* MgZn3S4 (Cm), Ga_Zn (site 1 of 3), 1 out of 12: r2SCAN+D4 substitution energy 1.83 eV
* InSiS3 (P-31m), Sb_Si, 1 out of 6: rev-vdW-DF2 (remark: doubtful: the moment doesn't fit the electron count, so bands are partly filled on this k-mesh) calculated widest gap near the Fermi level 0.579 eV, calculated gap between filled and empty levels 0.000 eV
* LaPtGa3 (I4mm), (100) surface, 10.8 Å film: HISS (remark: doubtful: it includes the strain energy of another functional's geometry) surface energy 1.29 J/m2
* (100) In2GaPSb2 surface (I-4m2), t_film = 6.6 Å: HSE (remark: doubtful: it includes the strain energy of another functional's geometry) surface energy 0.54 J/m2